Computed values

A15 V3Si (space group Pm-3n), -2% uniaxial strain along [110] by PET-MAD-S 1.6 (machine-learned potential) → strain energy per atom 3.614 meV per atom, σ_uniaxial (tensile > 0) -4.472 GPa